DFT results

| Formula | Method | Remark | Standard deviation of the lowest single-hop N2 migration barrier over void-adjacent sites in charge state 0 [eV] |
|---|---|---|---|
| N2_i molecule in a-In-Ga-Zn-O at an In:Ga:Zn atomic ratio of 1:1:2 | DD-PBE0 | a learned potential made the glass; not checked against measurements; a lower hop is often missed; one hop doesn't show how mobile it is | 0.63 |